At the DFT (PBEsol) level, AgCuNi2Co2Al2 in Cmmm shows a density of states within about 0.4 eV of the Fermi level of 0.869 states/eV per atom, a spin polarisation near the Fermi level of -46.55 %, a largest spin moment on one atom of 0.843 μB and an energy of mixing from AlCoNiCu and AlCoNiAg in the Pmmm structure of 9.658 meV/atom.